Relaxed structures from a DFT study of the P vacancy at the P core of the perfect 60° dislocation in InP (F-43m)

They can include metastable forms and reference structures, such as a clean host or a free molecule. Learned potentials proposed many of the starting structures, and made any amorphous part.

The defect in the dipole's cell (In288P287, charge +2, net moment 1 μB), relaxed in r2SCAN:
575
Lattice="19.6787 -20.5315 -0.9592 23.5939 20.5315 0.4259 0 0 16.707" pbc="T T T"
P 25.757 -0.47 -0.318
P 16.716 -3.892 0.041
P 23.937 -3.847 -0.038
In 19.067 -2.978 -0.05
In 26.35 -2.987 -0.035
P 21.718 -7.258 0.134
In 24.124 -6.409 0.107
P 31.577 -3.568 0.104
P 21.52 -17.536 0.194
In 23.973 -16.661 0.185
P 24.137 -14.094 0.22
In 26.578 -13.258 0.243
P 26.643 -10.673 0.205
In 21.782 -9.82 0.203
In 29.074 -9.799 0.241
P 29.091 -7.188 0.156
In 16.913 -6.445 0.203
In 31.519 -6.223 0.206
In 16.808 -16.695 0.257
P 16.955 -14.142 0.324
In 19.345 -13.246 0.253
P 19.383 -10.687 0.256
In 14.62 -9.862 0.368
P 14.545 -7.318 0.359
In 12.094 -3.551 0.373
In 34.207 -2.892 0.41
P 12.237 -10.704 0.517
In 9.799 -6.589 0.632
P 42.167 -0.472 0.565
In 37.475 0.433 0.606
P 7.399 -7.314 0.743
P 35.003 -0.416 0.689
P 9.724 -4.059 0.772
P 38 2.954 0.76
In 5.402 -2.919 0.876
In 33.446 4.066 0.934
In 35.853 7.305 0.876
In 8.787 0.29 0.955
P 33.438 6.574 0.991
P 6.195 -0.453 1.064
In 1.352 0.459 1.075
P 31.089 3.183 1.066
In 31.015 10.692 1.09
P 9.224 2.861 1.189
In 28.659 7.357 1.17
P 28.62 9.884 1.197
P 11.771 6.272 1.296
P 26.31 6.425 1.305
P 14.208 9.829 1.276
P 21.488 9.813 1.345
In 16.647 10.676 1.338
In 23.888 10.695 1.302
P 16.728 13.256 1.333
P 23.963 13.251 1.334
In 26.357 14.158 1.276
In 11.749 3.651 1.386
In 26.446 3.88 1.363
P 19.113 6.389 1.403
In 14.187 7.222 1.358
In 21.522 7.253 1.379
In 19.177 14.093 1.365
P 19.41 16.654 1.428
P 26.585 16.708 1.364
In 21.87 17.543 1.424
P 16.853 2.955 1.495
P 24.103 2.959 1.484
In 19.272 3.831 1.501
P 14.901 -0.555 1.662
P 29.318 -0.419 1.73
In 17.296 0.42 1.69
In 24.52 0.428 1.733
P 22.148 -0.463 1.756
In 22.668 -2.989 2.022
In 31.423 0.86 2.028
P 20.28 -3.85 2.06
P 27.682 -3.802 2.088
In 15.538 -3.057 2.122
In 30.124 -2.892 2.132
P 25.377 -7.244 2.206
In 20.494 -6.406 2.213
In 27.8 -6.379 2.227
P 17.94 -17.581 2.333
In 20.354 -16.662 2.285
P 20.523 -14.104 2.335
In 22.937 -13.233 2.306
P 22.993 -10.667 2.291
P 30.276 -10.724 2.342
In 18.192 -9.833 2.347
In 25.413 -9.818 2.284
P 18.112 -7.279 2.295
P 32.731 -7.162 2.318
In 15.806 -13.251 2.416
P 15.811 -10.709 2.441
In 13.38 -6.568 2.498
In 35.204 -6.389 2.458
P 13.264 -4.023 2.511
P 35.394 -3.811 2.504
In 11.038 -9.909 2.622
In 37.913 -2.995 2.558
P 11.003 -7.39 2.69
P 38.573 -0.489 2.684
In 41.026 0.421 2.653
In 34.052 0.68 2.818
In 6.279 -6.433 2.86
In 36.947 3.919 2.859
P 37.009 6.448 2.948
P 6.38 -3.896 2.969
In 8.765 -3.122 2.958
P 34.555 3.164 2.999
P 2.511 -0.433 3.146
In 5.002 0.449 3.139
In 32.254 7.373 3.095
P 9.579 -0.697 3.244
P 5.485 2.989 3.229
In 29.913 4.047 3.167
P 29.864 6.557 3.244
P 32.212 9.889 3.163
In 7.987 3.773 3.265
P 8.105 6.363 3.288
In 27.443 10.727 3.299
In 10.556 7.192 3.373
In 25.112 7.28 3.397
P 17.864 9.815 3.431
P 25.067 9.83 3.385
In 13.003 10.748 3.351
In 20.287 10.67 3.434
P 20.37 13.233 3.449
P 27.481 13.266 3.358
In 22.788 14.114 3.429
P 13.141 2.867 3.471
P 27.642 3.01 3.457
P 15.454 6.381 3.457
P 22.731 6.394 3.47
In 17.88 7.244 3.483
P 23.03 16.669 3.499
In 25.454 17.591 3.458
P 20.51 2.966 3.609
In 15.562 3.806 3.557
In 22.895 3.842 3.561
In 13.585 0.318 3.665
P 18.522 -0.457 3.825
In 20.911 0.428 3.813
In 28.074 0.5 3.779
P 25.754 -0.471 3.854
P 23.934 -3.847 4.134
In 19.067 -2.977 4.133
In 26.347 -2.988 4.139
P 16.72 -3.881 4.241
P 21.714 -7.257 4.307
P 29.092 -7.189 4.332
In 24.121 -6.409 4.281
P 31.578 -3.568 4.281
P 21.517 -17.537 4.365
In 16.809 -16.696 4.428
In 23.967 -16.655 4.352
P 24.135 -14.091 4.392
In 26.579 -13.26 4.406
In 19.344 -13.249 4.429
P 19.381 -10.69 4.43
P 26.643 -10.674 4.377
In 21.78 -9.82 4.377
In 29.075 -9.8 4.415
In 16.92 -6.432 4.387
In 31.52 -6.223 4.383
P 11.437 -0.696 4.443
P 16.953 -14.142 4.491
In 14.632 -9.904 4.552
P 14.58 -7.373 4.561
In 12.049 -3.14 4.6
In 34.209 -2.892 4.586
P 12.238 -10.716 4.691
P 42.156 -0.473 4.73
In 9.812 -6.632 4.809
In 37.48 0.432 4.781
P 7.401 -7.339 4.924
P 35.006 -0.416 4.864
P 38.001 2.954 4.933
P 9.789 -4.139 4.983
In 5.348 -2.937 5.079
In 33.445 4.06 5.11
In 35.852 7.295 5.052
In 1.334 0.461 5.223
P 31.088 3.176 5.241
P 33.435 6.567 5.167
P 6.051 -0.453 5.278
In 8.566 0.394 5.312
In 28.655 7.347 5.347
In 31.007 10.674 5.27
P 9.211 2.9 5.381
P 28.612 9.872 5.375
In 11.777 3.617 5.527
In 26.444 3.876 5.54
P 11.771 6.255 5.475
P 26.306 6.419 5.482
In 14.184 7.219 5.528
P 14.207 9.829 5.454
P 21.484 9.811 5.522
In 16.646 10.676 5.513
In 23.882 10.69 5.48
P 23.948 13.246 5.513
P 16.727 13.257 5.509
In 19.175 14.092 5.539
In 26.339 14.148 5.459
P 26.542 16.698 5.548
P 19.113 6.391 5.58
In 21.52 7.252 5.557
P 19.406 16.654 5.6
In 21.865 17.542 5.589
P 16.852 2.96 5.671
P 24.101 2.957 5.661
In 19.266 3.831 5.681
P 14.9 -0.534 5.836
P 22.154 -0.463 5.931
P 29.315 -0.422 5.905
In 17.262 0.417 5.885
In 24.524 0.427 5.909
P 20.288 -3.852 6.237
In 22.673 -2.989 6.199
In 31.422 0.853 6.202
P 27.679 -3.804 6.263
In 15.518 -3.011 6.316
In 30.122 -2.895 6.308
P 25.375 -7.246 6.381
In 20.498 -6.407 6.391
In 27.798 -6.381 6.403
P 17.938 -17.579 6.51
In 20.353 -16.667 6.461
P 20.522 -14.107 6.511
In 22.936 -13.234 6.482
P 22.99 -10.668 6.467
P 30.276 -10.721 6.517
In 18.195 -9.835 6.524
In 25.412 -9.821 6.458
P 18.119 -7.282 6.473
P 32.732 -7.161 6.495
In 15.811 -13.274 6.595
P 15.823 -10.737 6.624
In 13.369 -6.57 6.649
In 35.205 -6.388 6.635
P 13.261 -4.049 6.608
P 35.397 -3.81 6.681
In 37.917 -2.994 6.736
In 11.042 -9.934 6.803
In 41.033 0.422 6.831
P 11.005 -7.422 6.874
P 38.577 -0.489 6.861
In 6.275 -6.45 7.031
In 34.053 0.677 6.994
In 36.947 3.912 7.036
P 6.369 -3.912 7.148
In 8.763 -3.17 7.101
P 37.009 6.44 7.125
P 34.554 3.16 7.176
P 2.42 -0.43 7.328
In 4.861 0.484 7.318
In 29.912 4.039 7.343
In 32.252 7.361 7.273
P 32.211 9.874 7.339
P 5.465 3.001 7.404
In 7.968 3.812 7.449
P 29.861 6.547 7.421
P 9.536 -0.735 7.489
P 8.096 6.39 7.466
In 10.557 7.195 7.539
In 13.003 10.75 7.526
In 27.438 10.721 7.476
P 27.474 13.259 7.534
P 27.639 3.005 7.633
P 15.445 6.372 7.631
P 22.731 6.394 7.647
In 25.111 7.278 7.574
P 17.858 9.809 7.607
P 25.062 9.826 7.562
In 20.28 10.665 7.611
P 20.358 13.228 7.626
In 22.774 14.108 7.608
In 25.409 17.586 7.637
P 13.123 2.84 7.657
In 15.551 3.795 7.728
In 22.896 3.842 7.738
In 17.873 7.238 7.658
P 22.997 16.664 7.676
P 20.512 2.967 7.785
In 13.632 0.306 7.883
P 18.546 -0.455 7.995
P 25.752 -0.473 8.032
In 20.924 0.43 7.991
In 28.073 0.496 7.956
P 23.934 -3.849 8.313
In 19.073 -2.974 8.308
In 26.347 -2.99 8.317
P 16.731 -3.883 8.405
P 21.511 -17.536 8.548
In 23.96 -16.653 8.538
P 21.714 -7.259 8.487
P 29.092 -7.19 8.509
In 24.121 -6.411 8.459
P 31.578 -3.568 8.457
In 16.81 -16.698 8.611
P 24.133 -14.088 8.572
In 19.344 -13.25 8.607
In 26.575 -13.253 8.592
P 19.38 -10.69 8.611
P 26.641 -10.669 8.557
In 21.779 -9.822 8.556
In 29.075 -9.801 8.591
In 16.916 -6.433 8.56
In 31.519 -6.223 8.559
P 11.448 -0.841 8.614
P 16.953 -14.144 8.68
In 14.636 -9.917 8.721
P 14.583 -7.392 8.708
In 12.095 -3.316 8.728
In 34.21 -2.892 8.763
P 12.241 -10.728 8.875
P 42.144 -0.472 8.922
In 9.806 -6.657 8.985
P 35.008 -0.416 9.042
In 37.483 0.431 8.959
P 7.394 -7.355 9.098
P 9.78 -4.166 9.147
P 38.001 2.953 9.113
In 5.312 -2.94 9.234
In 35.853 7.286 9.232
In 33.444 4.057 9.288
P 33.435 6.563 9.346
P 5.935 -0.434 9.421
In 1.317 0.464 9.437
P 31.087 3.175 9.42
In 31.004 10.66 9.444
In 8.391 0.403 9.459
P 9.171 2.885 9.545
In 28.652 7.34 9.523
P 11.761 6.258 9.649
P 14.204 9.826 9.63
P 28.607 9.864 9.551
In 26.331 14.145 9.632
In 11.741 3.625 9.686
In 26.443 3.872 9.717
P 26.303 6.415 9.659
In 14.18 7.216 9.7
In 21.519 7.252 9.733
P 21.481 9.81 9.699
In 16.643 10.673 9.69
In 23.879 10.688 9.657
P 23.942 13.244 9.689
P 16.725 13.255 9.687
In 19.172 14.091 9.72
P 26.513 16.697 9.718
P 16.853 2.961 9.844
P 24.1 2.954 9.838
P 19.112 6.392 9.755
P 19.402 16.653 9.782
In 21.86 17.541 9.78
In 19.267 3.833 9.854
P 14.94 -0.522 10.039
In 17.295 0.421 10.048
P 22.155 -0.465 10.114
P 29.316 -0.422 10.083
In 24.525 0.425 10.089
P 20.286 -3.852 10.417
P 27.68 -3.804 10.44
In 22.672 -2.991 10.379
In 31.423 0.852 10.378
In 15.533 -3.013 10.471
In 30.123 -2.895 10.484
In 20.354 -16.666 10.646
P 22.992 -10.669 10.646
In 25.412 -9.819 10.638
P 25.376 -7.245 10.559
In 20.495 -6.407 10.569
In 27.798 -6.381 10.579
P 17.939 -17.581 10.692
P 20.523 -14.106 10.69
In 22.937 -13.235 10.663
P 30.275 -10.724 10.696
In 18.19 -9.833 10.703
P 18.113 -7.279 10.651
P 32.73 -7.163 10.672
In 15.808 -13.259 10.78
P 15.813 -10.718 10.817
In 13.399 -6.627 10.815
In 35.204 -6.39 10.814
P 13.318 -4.124 10.771
P 35.394 -3.812 10.86
In 37.914 -2.995 10.917
In 11.039 -9.936 10.981
P 11.017 -7.425 11.048
P 38.573 -0.49 11.044
In 41.027 0.421 11.022
In 6.261 -6.463 11.198
In 8.681 -3.186 11.223
In 34.053 0.677 11.171
In 36.948 3.914 11.216
P 6.305 -3.927 11.309
P 11.489 -0.981 11.272
P 37.01 6.442 11.308
P 34.554 3.161 11.355
P 9.357 -0.71 11.541
P 2.445 -0.429 11.525
In 29.912 4.041 11.521
In 32.252 7.362 11.451
P 32.21 9.875 11.517
In 4.899 0.48 11.551
P 5.462 3.003 11.588
In 7.963 3.798 11.63
P 8.094 6.38 11.647
P 29.861 6.549 11.598
In 10.551 7.192 11.719
P 25.059 9.823 11.739
In 13.002 10.747 11.703
In 27.435 10.715 11.651
P 27.463 13.252 11.709
P 13.111 2.909 11.838
P 27.64 3.006 11.811
P 15.448 6.38 11.807
P 22.728 6.391 11.824
In 17.877 7.242 11.833
In 25.109 7.275 11.752
P 17.86 9.812 11.785
In 20.283 10.667 11.789
P 20.363 13.23 11.805
In 22.779 14.11 11.789
In 25.427 17.588 11.832
In 15.566 3.807 11.901
In 22.894 3.839 11.915
P 23.009 16.666 11.861
In 13.55 0.394 11.993
P 20.509 2.964 11.961
In 28.075 0.497 12.134
P 18.543 -0.462 12.173
P 25.756 -0.473 12.211
In 20.924 0.428 12.174
P 23.936 -3.849 12.491
In 19.073 -2.981 12.491
In 26.349 -2.99 12.494
In 24.122 -6.411 12.636
P 16.721 -3.878 12.586
P 31.577 -3.568 12.634
P 21.516 -17.535 12.73
In 23.967 -16.655 12.728
P 26.642 -10.671 12.734
In 21.781 -9.822 12.733
P 21.716 -7.259 12.663
P 29.091 -7.188 12.685
In 16.918 -6.428 12.74
In 31.519 -6.223 12.736
In 12.005 -3.13 12.699
In 16.808 -16.695 12.789
P 24.134 -14.09 12.753
In 26.576 -13.255 12.77
In 19.345 -13.249 12.785
P 19.382 -10.69 12.785
In 29.074 -9.799 12.768
P 16.953 -14.141 12.857
In 14.63 -9.892 12.923
P 14.573 -7.357 12.926
In 34.208 -2.892 12.941
P 12.239 -10.714 13.058
In 9.826 -6.594 13.138
P 42.155 -0.472 13.105
In 37.478 0.432 13.139
P 35.004 -0.416 13.221
P 7.418 -7.32 13.265
P 9.776 -4.088 13.279
P 38.001 2.953 13.291
In 5.358 -2.922 13.437
In 35.853 7.296 13.412
In 33.445 4.062 13.466
P 33.437 6.569 13.524
P 6.099 -0.441 13.596
In 1.332 0.462 13.627
P 31.087 3.181 13.598
In 31.015 10.689 13.619
P 9.189 2.89 13.725
In 28.659 7.354 13.7
P 28.62 9.88 13.726
In 8.646 0.345 13.783
P 11.764 6.268 13.836
P 26.31 6.423 13.836
P 14.206 9.826 13.809
In 23.883 10.691 13.835
In 26.344 14.153 13.814
In 11.724 3.643 13.876
In 26.446 3.879 13.894
P 19.109 6.386 13.931
In 14.183 7.218 13.877
In 21.519 7.25 13.911
P 21.484 9.809 13.877
In 16.645 10.674 13.868
P 23.953 13.247 13.868
P 16.727 13.255 13.865
In 19.175 14.091 13.898
P 26.551 16.704 13.906
P 16.845 2.955 14.022
P 24.104 2.958 14.014
In 19.268 3.826 14.032
P 19.407 16.653 13.961
In 21.866 17.542 13.96
P 14.856 -0.547 14.128
In 17.266 0.414 14.203
P 22.16 -0.465 14.291
P 29.316 -0.42 14.261
In 24.529 0.429 14.267
P 20.291 -3.855 14.595
P 27.681 -3.803 14.618
In 22.677 -2.99 14.556
In 31.421 0.858 14.558
P 25.376 -7.245 14.737
In 20.5 -6.409 14.747
In 15.521 -3.029 14.654
In 30.123 -2.893 14.662
In 20.353 -16.663 14.823
In 22.938 -13.233 14.842
P 22.992 -10.668 14.823
In 25.413 -9.82 14.816
P 18.118 -7.281 14.825
P 32.731 -7.16 14.849
In 27.799 -6.38 14.757
P 17.939 -17.579 14.868
P 20.524 -14.104 14.868
P 30.275 -10.716 14.873
In 18.196 -9.835 14.878
P 13.185 -3.916 14.867
In 15.808 -13.259 14.956
P 15.819 -10.72 14.995
In 13.348 -6.493 14.982
In 35.205 -6.388 14.99
P 35.395 -3.81 15.036
In 37.915 -2.994 15.093
In 11.042 -9.895 15.156
P 10.996 -7.372 15.227
P 38.573 -0.489 15.22
In 41.028 0.423 15.197
In 34.05 0.679 15.349
In 6.306 -6.401 15.367
In 8.832 -2.983 15.378
In 36.947 3.916 15.393
P 6.455 -3.863 15.481
P 34.554 3.162 15.532
P 37.01 6.444 15.484
In 32.257 7.379 15.627
P 9.969 -0.72 15.655
P 2.501 -0.431 15.695
In 4.987 0.451 15.709
In 29.914 4.05 15.698
P 32.216 9.896 15.693
P 5.487 2.992 15.766
In 7.989 3.802 15.818
P 8.099 6.383 15.826
P 29.867 6.56 15.775
In 27.452 10.74 15.826
In 10.551 7.206 15.902
In 25.115 7.285 15.927
P 25.075 9.836 15.915
In 13.003 10.751 15.881
P 27.506 13.282 15.883
P 13.084 2.831 16.027
P 27.643 3.012 15.988
P 15.437 6.364 15.987
P 22.735 6.396 16
In 17.874 7.23 16.012
P 17.857 9.803 15.962
In 20.281 10.663 15.966
P 20.366 13.228 15.982
In 22.783 14.11 15.965
P 23.022 16.667 16.037
In 25.443 17.592 16.007
P 20.512 2.965 16.137
In 15.561 3.794 16.088
In 22.898 3.843 16.091
In 13.884 0.421 16.222
P 18.523 -0.461 16.334
In 20.913 0.427 16.339
In 28.076 0.502 16.312
